Crystal  Space group  System  Theory  Result
cubic C₃NZr₄  Pm3̄m  lattice fixed to that of Ti₄C₃N  BEEF-vdW  average DOS within approximately ±0.2 eV of the Fermi level 0.181 states/eV per atom
tetragonal In₂TaTi₃  P4/mmm  at 5 GPa  LDA  average DOS within approximately ±0.2 eV of the Fermi level 0.704 states/eV per atom
cubic InTe  Fm3̄m  +3% [001]/[110] shear strain  r2SCAN  average DOS within approximately ±0.2 eV of the Fermi level 0.479 states/eV per atom; Fermi velocity averaged over the Fermi surface 9.449 10⁵ m/s; ΔE vs. the undeformed cell 1.384 meV/atom; τ 0.475 GPa
tetragonal BiGeV  I4mm  -  PBEsol  average DOS within approximately ±0.2 eV of the Fermi level 0.832 states/eV per atom; Fermi velocity averaged over the Fermi surface 3.829 10⁵ m/s; arithmetic mean of the Voigt and Reuss shear moduli 47.44 GPa; Hill Young's modulus E_H 120.7 GPa; elastic stiffness constant C11 176.9 GPa; elastic stiffness constant C12 93.88 GPa
orthorhombic Mn₂Se₄Sn  Cmmm  -  TM  average DOS within approximately ±0.2 eV of the Fermi level 0.096 states/eV per atom; max. atomic spin moment m_s 4.241 μB
tetragonal Mo₄Nb₃Ta  P4/mmm  -  WC  average DOS within approximately ±0.2 eV of the Fermi level 0.584 states/eV per atom
rhombohedral PbSn  R3̄m  under uniaxial strain of -3% in the [11̄00] direction, other dimensions fixed  HSE06  average DOS within approximately ±0.2 eV of the Fermi level 0.125 states/eV per atom; ΔE vs. the undeformed cell 6.193 meV/atom; uniaxial stress σ (positive in tension) -1.837 GPa
tetragonal CNbSi  P4/nmm  -  PBEsol  average DOS within approximately ±0.2 eV of the Fermi level 0.456 states/eV per atom; ħω_p (directional average) 8.199 eV; Drude plasma frequency for light polarized in the basal plane 6.985 eV; intraband plasma frequency ω_p (E ∥ c) 10.20 eV; ρ_0λ averaged over transport directions 6.191 10⁻¹⁶ Ω m²; ρλ figure of merit for basal-plane transport 8.391 10⁻¹⁶ Ω m²
tetragonal AuSi₃Sr  I4mm  -  HISS+SOC  average DOS within approximately ±0.2 eV of the Fermi level 0.171 states/eV per atom
monoclinic CrNb₆  C2/m  under uniaxial strain of -0.5% in the [100] direction  optB86b-vdW  average DOS within approximately ±0.2 eV of the Fermi level 1.265 states/eV per atom
orthorhombic Au₃Cu₂  Immm  -  LDA (VWN)  average DOS within approximately ±0.2 eV of the Fermi level 0.277 states/eV per atom
tetragonal Bi₂O₂Te  I4/mmm  (001) biaxial strain, ε_∥ = +1.6%, ε_⊥ = 0  PBEsol  average DOS within approximately ±0.2 eV of the Fermi level 0.062 states/eV per atom; ΔE vs. the undeformed cell 6.701 meV/atom; mean in-plane stress (negative in compression) 3.252 GPa
hexagonal TeTi  P6̄m2  -  AM05  average DOS within approximately ±0.2 eV of the Fermi level 0.333 states/eV per atom; Fermi velocity averaged over the Fermi surface 1.941 10⁵ m/s
AuPt2Zn  P4/mmm  -  optB88-vdW  average DOS within approximately ±0.2 eV of the Fermi level 0.711 states/eV per atom; Fermi velocity averaged over the Fermi surface 4.326 10⁵ m/s
MoCu4  I4/m  -  r2SCAN  average DOS within approximately ±0.2 eV of the Fermi level 0.786 states/eV per atom; ħω_p (directional average) 3.058 eV; Drude plasma frequency for light polarized in the basal plane 2.863 eV; intraband plasma frequency ω_p (E ∥ c) 3.413 eV; ρ_0λ averaged over transport directions 13.57 10⁻¹⁶ Ω m²; ρλ figure of merit for basal-plane transport 15.00 10⁻¹⁶ Ω m²
tetragonal BiNi₆V  P4/mmm  -3% isotropic strain within the (001) plane  N12  average DOS within approximately ±0.2 eV of the Fermi level 0.761 states/eV per atom; ΔE vs. the undeformed cell 17.77 meV/atom; mean in-plane stress (negative in compression) -8.435 GPa
HfTaGaC  P-3m1  -  PBEsol+SOC  average DOS within approximately ±0.2 eV of the Fermi level 0.294 states/eV per atom
tetragonal Al₂GdPt₅  I4/mmm  -  optB86b-vdW+U  average DOS within approximately ±0.2 eV of the Fermi level 0.237 states/eV per atom; spin polarization near E_F -3.25 %; max. atomic spin moment m_s 6.878 μB
trigonal AuCu₂Sn  P3m1  -  r2SCAN  average DOS within approximately ±0.2 eV of the Fermi level 0.351 states/eV per atom; Fermi velocity averaged over the Fermi surface 9.397 10⁵ m/s; elastic stiffness constant C11 98.85 GPa; elastic stiffness constant C12 97.18 GPa; elastic stiffness constant C13 94.41 GPa; elastic stiffness constant C33 122.9 GPa
B2 RuTi  -  -  LDA  average DOS within approximately ±0.2 eV of the Fermi level 0.257 states/eV per atom; Fermi velocity averaged over the Fermi surface 7.496 10⁵ m/s
HfMo5  P4/mmm  -  PBEsol  average DOS within approximately ±0.2 eV of the Fermi level 0.524 states/eV per atom; arithmetic mean of the Voigt and Reuss shear moduli 108.3 GPa; Hill Young's modulus E_H 282.2 GPa; elastic stiffness constant C11 433.4 GPa; elastic stiffness constant C12 147.2 GPa; elastic stiffness constant C13 149.6 GPa
tetragonal MgPd₂Pt  P4/mmm  -2% isotropic strain within the (001) plane  HSE12s  average DOS within approximately ±0.2 eV of the Fermi level 0.661 states/eV per atom; Fermi velocity averaged over the Fermi surface 4.846 10⁵ m/s; mean in-plane stress (negative in compression) -3.026 GPa
SnPbGe2  Pmc21  +1.6% biaxial strain in the (001) plane, other dimensions held  AM05+SOC  average DOS within approximately ±0.2 eV of the Fermi level 0.097 states/eV per atom
cubic MoRuW₂  Fm3̄m  lattice fixed to that of Nb₂MoRu  r2SCAN  average DOS within approximately ±0.2 eV of the Fermi level 1.154 states/eV per atom; Fermi velocity averaged over the Fermi surface 3.781 10⁵ m/s